cubic ZnSe, P_{Se}, net magnetization 0 μB (q = +1), 1 μB (q = 0) / DD-r²SCAN (remark: one vibration describes it poorly; such values missed their lab check) / ħω_eff, charge state q = +1, along the +1/0 configuration coordinate 23 meV / dimensionless Huang–Rhys coupling constant S for the defect relaxing in charge state 0 from its charge +1 geometry 130 / ħω_eff, charge state q = 0, along the +1/0 configuration coordinate 19 meV
monoclinic ZrO2 [P21/c], Cu on Zr's site, net spin 3 μB at charge +2 and 2 μB at charge +1 / hybrid DFT (HSE06) (remark: the same atoms are lower as another defect; the spin is unsure; such values missed their lab check) / ħω_eff, charge state q = +2, along the +2/+1 configuration coordinate 32 meV / E_rel (q = +1, from the q = +2 geometry) 1.26 eV / dimensionless Huang–Rhys coupling constant S for the defect relaxing in charge state +1 from its charge +2 geometry 30 / ħω_eff, charge state q = +1, along the +2/+1 configuration coordinate 37 meV / spectral width of the emission at T = 0 K (e⁻ capture, initial q = +2) 0.57 eV
HfO2 [#29], In_{Hf}, net magnetization 1 μB (q = 0), 0 μB (q = -1) / hybrid DFT (HSE06) (remark: the same atoms are lower as another defect; such values missed their lab check) / ħω_eff, charge state q = 0, along the 0/-1 configuration coordinate 25 meV / E_rel (q = -1, from the q = 0 geometry) 1.46 eV / dimensionless Huang–Rhys coupling constant S for the defect relaxing in charge state -1 from its charge 0 geometry 43 / ħω_eff, charge state q = -1, along the 0/-1 configuration coordinate 30 meV / spectral width of the emission at T = 0 K (e⁻ capture, initial q = 0) 0.60 eV
HfZrO4 [#7], H_{i}-Mg_{Hf} associate, net magnetization 1 μB (q = 0), 0 μB (q = -1), metastable geometry for q = 0 / DFT (r2SCAN) (remark: one charge is never the lowest (negative U); such values missed their lab check) / ħω_eff, charge state q = 0, along the 0/-1 configuration coordinate 23 meV / E_rel (q = -1, from the q = 0 geometry) 1.50 eV / dimensionless Huang–Rhys coupling constant S for the defect relaxing in charge state -1 from its charge 0 geometry 44 / ħω_eff, charge state q = -1, along the 0/-1 configuration coordinate 30 meV / spectral width of the emission at T = 0 K (e⁻ capture, initial q = 0) 0.60 eV
α-Al2O3 [R-3c], Mg on Al's site, net spin 2 μB at charge +1 and 1 μB at charge 0 / DD-r²SCAN (remark: such values missed their lab check) / ħω_eff, charge state q = +1, along the +1/0 configuration coordinate 54 meV / E_rel (q = 0, from the q = +1 geometry) 1.88 eV / dimensionless Huang–Rhys coupling constant S for the defect relaxing in charge state 0 from its charge +1 geometry 28 / ħω_eff, charge state q = 0, along the +1/0 configuration coordinate 61 meV / spectral width of the emission at T = 0 K (e⁻ capture, initial q = +1) 0.82 eV
β-Si3N4 [#176], O_{i}-O_{N} associate, on N bonded to 3 Si at 1.73 Å on average, magnetization 1 μB per cell at charge 0 and 0 μB per cell at charge -1 / hybrid DFT (HSE06) (remark: such values missed their lab check) / ħω_eff, charge state q = 0, along the 0/-1 configuration coordinate 40 meV / E_rel (q = -1, from the q = 0 geometry) 1.43 eV / dimensionless Huang–Rhys coupling constant S for the defect relaxing in charge state -1 from its charge 0 geometry 32 / ħω_eff, charge state q = -1, along the 0/-1 configuration coordinate 41 meV / spectral width of the emission at T = 0 K (e⁻ capture, initial q = 0) 0.56 eV
quartz (SiO2) [#154], F_{i}-N_{O} associate, net magnetization 1 μB (q = +1), 0 μB (q = 0) / DFT (r2SCAN) (remark: such values missed their lab check) / ħω_eff, charge state q = +1, along the +1/0 configuration coordinate 46 meV / E_rel (q = 0, from the q = +1 geometry) 1.48 eV / dimensionless Huang–Rhys coupling constant S for the defect relaxing in charge state 0 from its charge +1 geometry 24 / ħω_eff, charge state q = 0, along the +1/0 configuration coordinate 55 meV / spectral width of the emission at T = 0 K (e⁻ capture, initial q = +1) 0.76 eV
B4 ZnO, Co_{Zn}, net magnetization 4 μB (q = +1), 3 μB (q = 0) / DFT (r2SCAN) (remark: such values missed their lab check) / ħω_eff, charge state q = +1, along the +1/0 configuration coordinate 53 meV / E_rel (q = 0, from the q = +1 geometry) 0.68 eV / dimensionless Huang–Rhys coupling constant S for the defect relaxing in charge state 0 from its charge +1 geometry 12 / ħω_eff, charge state q = 0, along the +1/0 configuration coordinate 51 meV
α-quartz GeO2, Ti_{Ge}, net magnetization 1 μB (q = +1), 0 μB (q = 0) / hybrid DFT (HSE06) (remark: the same atoms are lower as another defect; such values missed their lab check) / ħω_eff, charge state q = +1, along the +1/0 configuration coordinate 30 meV / E_rel (q = 0, from the q = +1 geometry) 1.40 eV / dimensionless Huang–Rhys coupling constant S for the defect relaxing in charge state 0 from its charge +1 geometry 30 / ħω_eff, charge state q = 0, along the +1/0 configuration coordinate 42 meV / spectral width of the emission at T = 0 K (e⁻ capture, initial q = +1) 0.62 eV
anatase TiO2 [#141], Sc_{Ti}, net magnetization 1 μB (q = 0), 0 μB (q = -1) / DFT (r2SCAN) (remark: the same atoms are lower as another defect; such values missed their lab check) / ħω_eff, charge state q = 0, along the 0/-1 configuration coordinate 34 meV / E_rel (q = -1, from the q = 0 geometry) 1.16 eV / dimensionless Huang–Rhys coupling constant S for the defect relaxing in charge state -1 from its charge 0 geometry 24 / ħω_eff, charge state q = -1, along the 0/-1 configuration coordinate 43 meV / spectral width of the emission at T = 0 K (e⁻ capture, initial q = 0) 0.60 eV
diamond cubic Si [Fd-3m], Al on Si's site next to B on Si's site, net spin 1 μB at charge -1 and 0 μB at charge -2 / hybrid DFT (HSE06) (remark: the pair isn't bound at some charges; such values missed their lab check) / ħω_eff, charge state q = -1, along the -1/-2 configuration coordinate 32 meV / E_rel (q = -2, from the q = -1 geometry) 0.16 eV / dimensionless Huang–Rhys coupling constant S for the defect relaxing in charge state -2 from its charge -1 geometry 3.9 / ħω_eff, charge state q = -2, along the -1/-2 configuration coordinate 41 meV / spectral width of the emission at T = 0 K (e⁻ capture, initial q = -1) 0.19 eV
antiferrodistortive SrTiO3, Cd_{Ti}, net magnetization 0 μB (q = 0), 1 μB (q = -1) / DFT (r2SCAN) (remark: one charge is never the lowest (negative U); one vibration describes it poorly; depends on the cell's size; may include a distortion of the host itself; such values missed their lab check) / ħω_eff, charge state q = 0, along the 0/-1 configuration coordinate 58 meV / ħω_eff, charge state q = -1, along the 0/-1 configuration coordinate 21 meV
InGaZnO4 [#10], V_{In}-Al_{Zn} associate, cation-ordered structure, In site coordinated by 6 O, average distance 2.19 Å, total magnetic moment 2 μB for q = 0 and 1 μB for q = -1 / hybrid DFT (HSE06) (remark: one charge is never the lowest (negative U); the same atoms are lower as another defect; the spin is unsure; such values missed their lab check) / ħω_eff, charge state q = 0, along the 0/-1 configuration coordinate 25 meV / E_rel (q = -1, from the q = 0 geometry) 1.33 eV / dimensionless Huang–Rhys coupling constant S for the defect relaxing in charge state -1 from its charge 0 geometry 39 / ħω_eff, charge state q = -1, along the 0/-1 configuration coordinate 30 meV
hexagonal La2O3 [P-3m1], Ni on La's site, net spin 4 μB at charge +1 and 3 μB at charge 0 / hybrid DFT (HSE06) (remark: the same atoms are lower as another defect; such values missed their lab check) / ħω_eff, charge state q = +1, along the +1/0 configuration coordinate 21 meV / E_rel (q = 0, from the q = +1 geometry) 1.16 eV / dimensionless Huang–Rhys coupling constant S for the defect relaxing in charge state 0 from its charge +1 geometry 40 / ħω_eff, charge state q = 0, along the +1/0 configuration coordinate 24 meV / spectral width of the emission at T = 0 K (e⁻ capture, initial q = +1) 0.47 eV
cubic Y2O3, Ti_{Y}, 6-coordinate Y site, mean Y–O bond length 2.28 Å, spin-only moments 1 μB (charge +2) and 0 μB (charge +1), charge +1 in a higher-lying local minimum / DFT (r2SCAN) (remark: one charge would lose its carrier to a band; such values missed their lab check) / ħω_eff, charge state q = +2, along the +2/+1 configuration coordinate 22 meV / E_rel (q = +1, from the q = +2 geometry) 1.08 eV / dimensionless Huang–Rhys coupling constant S for the defect relaxing in charge state +1 from its charge +2 geometry 31 / ħω_eff, charge state q = +1, along the +2/+1 configuration coordinate 29 meV / spectral width of the emission at T = 0 K (e⁻ capture, initial q = +2) 0.49 eV
cubic CdTe, Ru_{Cd}, net magnetization 3 μB (q = +1), 4 μB (q = 0), metastable geometry for q = +1 / DFT (r2SCAN) (remark: a lower electronic state was found; such values missed their lab check) / ħω_eff, charge state q = +1, along the +1/0 configuration coordinate 6 meV / E_rel (q = 0, from the q = +1 geometry) 0.23 eV / dimensionless Huang–Rhys coupling constant S for the defect relaxing in charge state 0 from its charge +1 geometry 28 / ħω_eff, charge state q = 0, along the +1/0 configuration coordinate 7 meV / spectral width of the emission at T = 0 K (e⁻ capture, initial q = +1) 0.12 eV
beta-Ga2O3 [C2/m], Ca on Ga's site next to a vacancy of Ga, on the Ga site with 4 O neighbours at a mean 1.84 Å and the Ga site with 4 O neighbours at a mean 1.84 Å, net spin 3 μB at charge +3 and 4 μB at charge +2 / DD-r²SCAN (remark: it has rearranged away from the named sites; the same atoms are lower as another defect; the spin is unsure; one charge is never the lowest (negative U); one vibration describes it poorly; such values missed their lab check) / ħω_eff, charge state q = +3, along the +3/+2 configuration coordinate 92 meV / ħω_eff, charge state q = +2, along the +3/+2 configuration coordinate 30 meV
cubic Sc2O3 [#206], Al_{Sc}, 6-coordinate Sc site, mean Sc–O bond length 2.12 Å, spin-only moments 1 μB (charge +1) and 0 μB (charge 0), charge +1 in a higher-lying local minimum / HISS (remark: such values missed their lab check) / ħω_eff, charge state q = +1, along the +1/0 configuration coordinate 45 meV / E_rel (q = 0, from the q = +1 geometry) 1.64 eV / dimensionless Huang–Rhys coupling constant S for the defect relaxing in charge state 0 from its charge +1 geometry 30 / ħω_eff, charge state q = 0, along the +1/0 configuration coordinate 52 meV / spectral width of the emission at T = 0 K (e⁻ capture, initial q = +1) 0.69 eV